Calculated properties

| compound | case | functional | remark | electronic energy of the quintet relative to the triplet [eV] |
|---|---|---|---|---|
| gaseous Ru(O)H⁺ | triplet, cation of: hydridooxoruthenium | r2SCAN-D4//ωB97X-D3(BJ) | a ground state's spin is unsure | 0.00 |
| gaseous OsI3⁺ | triplet, cation of: osmium triiodide | PBE0-D3(BJ)//ωB97X-D3(BJ) | - | 0.18 |
| gaseous WF3⁻ | triplet, anion of: tungsten trifluoride | r2SCAN-D4//ωB97X-D3(BJ) | - | 0.36 |
| gaseous NbCl2⁻ | triplet, anion of: niobium dichloride | ωB97M-V//ωB97X-D3(BJ) | a ground state's spin is unsure | 0.08 |
| gaseous W(O)H⁻ | triplet, anion of: hydridooxotungsten | B2GP-PLYP-D3(BJ)//ωB97X-D3(BJ) | spin-contaminated | 0.35 |
| gaseous Ru(dmpd)⁻ | triplet, anion of: (2,4-dimethylpentadienyl)ruthenium | r2SCAN-D4//ωB97X-D3(BJ) | - | 0.38 |
| gaseous Re(O)Me | name: methyloxorhenium | PBE0-D3(BJ)//ωB97X-D3(BJ) | - | 0.07 |